Simulation summary

crystal, symmetry, case, functional, remark, result
TaNbO5, Pnma, -, DFT (r2SCAN), -, shear modulus 60 GPa; Young's modulus 163 GPa
ScHfAl, Cmmm, -, DFT (r2SCAN), -, bulk modulus 90 GPa
Ni7Pt25, R-3m, -, DFT (r2SCAN), the magnetic order is undecided, net magnetic moment 0.40 μB/atom
TaMoTe4, Pmn2_1, -, r2SCAN+D4, -, elongation of the equilibrium shape 1.01; flatness of the equilibrium shape 2.97; share of the equilibrium shape on its main form of face 55 %; mean surface energy of the equilibrium shape 0.37 J/m²; formation energy of a 5 nm particle -0.270 eV per atom; sphericity of the equilibrium shape 0.75
Mn2Ni3Bi4, P4_2/m, -, DFT (r2SCAN), -, formation energy 0.01 eV/atom
CuHf3V8O24, P-1, -, hybrid DFT (HSE06), -, calculated least direct gap 2.43 eV; density 4.92 g/cm³
scandium oxyiodide (ScOI), P6cc, -, hybrid DFT (HSE06), -, calculated least direct gap 4.13 eV; calculated band gap with spin-orbit coupling 3.88 eV; density 3.45 g/cm³; energy above competing phases 96 meV/atom
(10-11)-oriented Ti6Ru6OsAl surface, R-3m, -, DFT (r2SCAN), -, work function 3.87 eV
Ba2CaH2O2, I4/mmm, -, hybrid DFT (HSE06), -, calculated least direct gap 4.61 eV; calculated band gap with spin-orbit coupling 4.14 eV; density 4.25 g/cm³; energy above competing phases 56 meV/atom
(110)-oriented La3GeC surface, Pm-3m, -, r2SCAN+rVV10, -, surface energy 1.16 J/m2
HfGe2O6, P-31m, -, DFT (r2SCAN), -, static permittivity that screens a point charge 18.0
CrTe3O12, P2_1, -, r2SCAN+rVV10, -, volume 12.1 Å³/atom
TaNbC, P3m1, -, DFT (r2SCAN), -, bulk modulus 252 GPa
Li5V12O30, C2/m, "double counting: following, kelvin: 600", "r2SCAN+DMFT at 600 K, paramagnetic", -, paramagnet's gap by DMFT 0.0 eV
Ca3Cu12PdO16, Fmm2, -, hybrid DFT (HSE06), -, formation energy -1.04 eV/atom
PdTi8As4Te8, R-3m, -, DFT (r2SCAN), -, bulk modulus 61 GPa
Rb13K4CuC18O18N18, C2, -, DFT (r2SCAN), -, formation energy -1.07 eV/atom
ZrGeTe, P4/nmm, NM calculation, r2SCAN+rVV10, -, formation energy -0.92 eV/atom
Sc7B2N5H2, P3m1, -, DFT (r2SCAN), -, formation energy -1.62 eV/atom
LuYO3, P6_3/mmc, -, DFT (r2SCAN), -, elongation of the equilibrium shape 1.43; flatness of the equilibrium shape 1; share of the equilibrium shape on its main form of face 53 %; mean surface energy of the equilibrium shape 1.27 J/m²; formation energy of a 5 nm particle -3.640 eV per atom; sphericity of the equilibrium shape 0.92
Pt6SnTe, I4mm, -, DFT (r2SCAN), -, density 16.67 g/cm³; energy above competing phases 97 meV/atom; cohesive energy 5.15 eV/atom; states at Fermi level 0.72 per eV per atom
ZnVOF5, I4mm, -, r2SCAN+rVV10, -, net magnetic moment 0.00 μB/atom
(0001)-oriented KNbSe2 surface, R3m, -, r2SCAN+rVV10, may be polar, surface energy 0.64 J/m2
Ta7V12WS38, P3, -, DFT (r2SCAN), -, volume 19.5 Å³/atom
NiAlBO4, Pnma, (010) surface, r2SCAN+U, -, surface energy 1.43 J/m2
Ca4GeSeS4, P2_1/m, -, r2SCAN+rVV10, -, mean surface energy of the equilibrium shape 0.46 J/m²; share of the equilibrium shape on its main form of face 42 %; flatness of the equilibrium shape 1.74; elongation of the equilibrium shape 1.01; sphericity of the equilibrium shape 0.82; formation energy of a 5 nm particle -1.914 eV per atom
Ba2CaMoO6, Fm-3m, -, DFT (r2SCAN), -, formation energy -2.96 eV/atom
Cu2MnN2, R-3m, -, DFT (r2SCAN), -, net magnetic moment 0.36 μB/atom
Cs2C14Te3, P-1, -, r2SCAN+rVV10, -, volume 20.5 Å³/atom
Ba2ThTaO6, I4/m, -, DFT (r2SCAN), -, volume 16.1 Å³/atom
CuCoVO6, P2_1, -, DFT (r2SCAN), -, formation energy -1.41 eV/atom
(210)-oriented Pr3Os4Ge13 surface, Pm-3n, -, DFT (r2SCAN), -, surface energy 1.11 J/m2